First-principles data

- Au₂InSbSe₄ (space group #1): r2SCAN+rVV10 elastic constant C11 28.3 GPa, elastic constant C12 21.1 GPa, elastic constant C13 16.8 GPa, elastic constant C22 47.7 GPa, elastic constant C23 24.4 GPa, elastic constant C33 27.6 GPa
- CrZrSe₃ (space group #148): r2SCAN elastic constant C11 113 GPa, elastic constant C12 41.5 GPa, elastic constant C13 53.1 GPa, elastic constant C33 127 GPa, elastic constant C44 45.6 GPa, elastic constant C14 -6.2 GPa
- La₅Si₃O₁₃ (space group #176): r2SCAN elastic constant C11 193 GPa, elastic constant C12 77.7 GPa, elastic constant C13 96.4 GPa, elastic constant C33 214 GPa, elastic constant C44 38.4 GPa
- PrCuSn (space group #194): r2SCAN elastic constant C11 158 GPa, elastic constant C12 53.1 GPa, elastic constant C13 46.9 GPa, elastic constant C33 88.6 GPa, elastic constant C44 50.0 GPa
- Sr2GeO4 (space group Fddd): r2SCAN elastic constant C44 14.9 GPa, elastic constant C55 28.4 GPa, elastic constant C66 22.6 GPa
- ScPSe₄ (space group #2): r2SCAN+rVV10 elastic constant C11 80.3 GPa, elastic constant C12 8.8 GPa, elastic constant C13 12.4 GPa, elastic constant C22 65.0 GPa, elastic constant C23 7.1 GPa, elastic constant C33 27.3 GPa
- Ni8Rh2Zn (space group C2/m): r2SCAN elastic constant C11 356 GPa, elastic constant C12 171 GPa, elastic constant C13 109 GPa, elastic constant C22 289 GPa, elastic constant C23 170 GPa, elastic constant C33 353 GPa
- MgAu5 (space group C2/m): r2SCAN elastic constant C46 -3.2 GPa
- CaNi₂(P₂O₇)₂ (space group #1): r2SCAN+U elastic constant C45 4.8 GPa, elastic constant C46 5.3 GPa, elastic constant C56 -4.8 GPa
- Mg₂VIr₃ (space group #65): r2SCAN elastic constant C11 354 GPa, elastic constant C12 102 GPa, elastic constant C13 128 GPa, elastic constant C22 357 GPa, elastic constant C23 130 GPa, elastic constant C33 279 GPa
- ordered BaTe₀.₂Se₀.₈ (space group #71): r2SCAN+rVV10 elastic constant C11 67.2 GPa, elastic constant C12 12.2 GPa, elastic constant C13 36.6 GPa, elastic constant C22 90.2 GPa, elastic constant C23 12.1 GPa, elastic constant C33 67.1 GPa
- CaMg₂Cu₂Si₂ (space group #166): r2SCAN elastic constant C11 180 GPa, elastic constant C12 38.2 GPa, elastic constant C13 29.6 GPa, elastic constant C33 106 GPa, elastic constant C44 41.9 GPa, elastic constant C14 7.5 GPa
- SrCo2O4 (space group Pmmn): r2SCAN+U elastic constant C11 304 GPa, elastic constant C12 69.3 GPa, elastic constant C13 103 GPa, elastic constant C22 295 GPa, elastic constant C23 76.2 GPa, elastic constant C33 312 GPa
- PdAlSi (space group #216): r2SCAN elastic constant C11 170 GPa, elastic constant C12 127 GPa, elastic constant C44 44.9 GPa
- Mg₃IrAl₃Si₂ (space group #189): r2SCAN elastic constant C11 139 GPa, elastic constant C12 66.8 GPa, elastic constant C13 74.9 GPa, elastic constant C33 139 GPa, elastic constant C44 50.2 GPa
- NiRu₅ (space group #38): r2SCAN elastic constant C11 626 GPa, elastic constant C12 184 GPa, elastic constant C13 178 GPa, elastic constant C22 555 GPa, elastic constant C23 205 GPa, elastic constant C33 553 GPa